Computed values

[HSE06] Si dangling bond (backed by three C) with added SH near the interface of SiO2 on the polar faces of 4H-SiC (model 3), 0.7 Å into the 4H-SiC from interface 1, the Si face, (0001), of 4H-SiC against SiO2 (remark: one site in one model; the site was built around H, so may be tight; a lower structure may be missing; its depth differs with its charge; not checked against measurements): passivation reaction energy (negative if exothermic) exchanging atoms with orthorhombic S8 and H2 molecules (Fermi level at mid-gap of 4H-SiC) = -1.98 eV, passivation reaction energy (negative if exothermic) from H2S, releasing 1/2 H2 (Fermi level at mid-gap of 4H-SiC) = -1.56 eV
[HISS] a Si dangling bond (backed by three Si) with added SH near the interface of HfO2 on Si(001), 0.7 Å into the Si from interface 2, the lower (001) face of Si against HfO2 (remark: one site in one model; the site was built around H, so may be tight; a lower structure may be missing; the passivant also bonds to other atoms; a nearby site is lower; a lower state of another sort isn't counted; its depth differs with its charge; not checked against measurements): passivation reaction energy (negative if exothermic) exchanging atoms with orthorhombic S8 and H2 molecules (Fermi level at mid-gap of Si) = -2.07 eV, passivation reaction energy (negative if exothermic) from H2S, releasing 1/2 H2 (Fermi level at mid-gap of Si) = -1.57 eV